Calculated properties

1. cubic LiNbNiZn [F-43m]: GGA-PBE calculated minimum direct band gap 0.42 eV